Simulation summary

We ran DFT-PBE on CsGaCl4 (I41/amd) and found that its net spin moment is 0.00 μB/atom.

We ran r2SCAN+U+rVV10 on Ag2MoCl4 (P4/mcc) and found that its net spin moment is 0.00 μB/atom.

When LiUN2 (I41/amd) is calculated with DFT (r2SCAN), the net spin moment is 0.00 μB/atom.

When Ti3O (P6222) is calculated with DFT (r2SCAN), the net spin moment is 0.00 μB/atom.

When ThHfO4 (I41/a) is calculated with r2SCAN+rVV10, the net spin moment is 0.00 μB/atom.

When Cs3(SeO4)F (P-43m) is calculated with r2SCAN+rVV10, the net spin moment is 0.00 μB/atom.

We ran DFT-PBE on MgSn2 (Immm) and found that its net spin moment is 0.00 μB/atom.

We ran DFT (r2SCAN) on MnFeSi (Pnma) and found that its net spin moment is 1.68 μB/atom.